AM05 run on BaCa4Cd [P4/mmm], +3% biaxial strain in the (001) plane (remark: without LO-TO splitting) finished: maximum zone-center phonon frequency (no LO-TO splitting) = 183 1/cm
DD-RSH-CAM run on CsNaHgSe2 [I-4m2] finished: calculated bandgap energy = 1.85 eV